Calculated properties

At the PBE0-D3(BJ)//ωB97X-D3(BJ) level, the insertion reaction RuOF4 + SiH2 → RuO(SiH2F)F3 in the gas phase (remark: the same calculation in ωB97M-V missed its lab check on transition metals' reaction enthalpies; a species has a lower, rearranged form) shows an enthalpy of reaction at 298 K of -453.5 kJ/mol.

According to PW6B95-D3(BJ)//ωB97X-D3(BJ), the homogeneous gas-phase protolytic reaction between SiH(CH3)3 and HCl producing SiHCl(CH3)2 and CH4 has an enthalpy of reaction at 298 K of -111.6 kJ/mol.

At the r2SCAN+rVV10//PBE0-D3(BJ) level, the gas-phase reaction Al(N(CH3)2)2I → Al(N(CH3)2)I + N(CH3)2 (remark: not checked against measurements) shows a reaction enthalpy at 298 K of 341.3 kJ/mol.

According to RPBE//PBE0-D3(BJ), the gas-phase reaction CH3CH2OH → CH3CHOH + H (remark: not checked against measurements) has a reaction enthalpy at 298 K of 362.5 kJ/mol.